We ran r2SCAN on a Zn atom (neighbours O at 1.89, 1.99 and 2.00 Å; H at 1.71 Å; nearest metal Zn at 2.72 Å; 1.71 Å from the defect) at an O vacancy holding one H (charge -1; as H on metal; the missing O was bonded to 1 In and 3 Zn; nearest metals Zn at 2.0 Å, Zn at 2.1 Å, Zn at 2.4 Å, In at 2.5 Å and Zn at 3.1 Å) in amorphous In-Zn oxide (In:Zn = 1:3) (remark: not checked against measurements; a learned potential made the glass; it may ionize in a larger cell; metals trap two of the electrons, and in HSE06 such forms are almost never as stable as charge +1; includes a lasting rearrangement of the glass; without the cell's charged background, about 0.2 eV higher per unit of positive charge; with the core hole its sign may differ) and found that its initial-state Zn 1s core-level binding energy shift relative to the Zn average in the defect-free film is 0.48 eV and its initial-state Zn 1s core-level binding energy shift relative to the same atom in the defect-free structure is 0.64 eV. When a Zn atom (bonded to 5 O; 3.44 Å from the defect) at an O vacancy holding one H (charge -1; as H on metal; the missing O was bonded to 1 In, 1 Ga and 2 Zn; nearest metals Zn at 1.6 Å, In at 1.6 Å, Zn at 2.1 Å, Zn at 2.4 Å and Ga at 2.9 Å) in amorphous In-Ga-Zn oxide (In:Ga:Zn = 1:1:4) is calculated with r2SCAN (remark: not checked against measurements; a learned potential made the glass; it may ionize in a larger cell; metals trap two of the electrons, and in HSE06 such forms are almost never as stable as charge +1; without the cell's charged background, about 0.2 eV higher per unit of positive charge; with the core hole its sign may differ), the initial-state Zn 1s core-level binding energy shift relative to the Zn average in the defect-free film is -0.01 eV and the initial-state Zn 1s core-level binding energy shift relative to the same atom in the defect-free structure is 0.08 eV. We ran r2SCAN on a Zn atom (bonded to 4 O; 3.83 Å from the defect) at an O vacancy (charge 0; the missing O was bonded to 3 In; nearest metals In at 1.8 Å, In at 2.3 Å, In at 2.3 Å, Ga at 3.6 Å and Zn at 3.6 Å) in a-InGaZnO₄ at a low density of 5.53 g/cm³ (remark: not checked against measurements; a learned potential made the glass; with the core hole its sign may differ) and found that its initial-state Zn 1s core-level binding energy shift relative to the Zn average in the defect-free film is 0.22 eV and its initial-state Zn 1s core-level binding energy shift relative to the same atom in the defect-free structure is 0.04 eV. We ran r2SCAN on a Zn atom (bonded to 3 O; to 4 O without the defect; 2.50 Å from the defect) at an O vacancy holding one H (charge +1; as H on metal; the missing O was bonded to 1 Ga and 2 Zn; nearest metals Ga at 1.8 Å, Zn at 2.0 Å, Zn at 2.5 Å, Zn at 3.5 Å and Zn at 3.7 Å) in amorphous mixed oxide of indium, gallium and zinc in the atomic proportions 1:1:2 (remark: not checked against measurements; a learned potential made the glass; without the cell's charged background, about 0.2 eV higher per unit of positive charge; with the core hole its sign may differ) and found that its initial-state Zn 1s core-level binding energy shift relative to the Zn average in the defect-free film is 0.62 eV and its initial-state Zn 1s core-level binding energy shift relative to the same atom in the defect-free structure is 1.17 eV.